CoGe2PdPt2Si2 [No. 107], (001) plane strained biaxially by +1%; GGA-PBEsol; near-Fermi-level density of states (DOS, window half-width ≈ 0.2 eV) 0.217 states/eV per atom; elastic strain energy 2.299 meV per atom; average in-plane stress (σxx + σyy)/2 (tensile > 0) 2.606 GPa